Simulation summary

HgPtCl<sub>6</sub> in C2/m, 2D slab, 2 monolayers | HSE06+D3 | calculated band gap: 2.53 eV
Nb<sub>3</sub>Mo<sub>2</sub>CrC<sub>6</sub> in C2/m | r2SCAN (remark: doubtful: it includes the strain energy of another functional's geometry) | E<sub>form</sub>: -0.06 eV/atom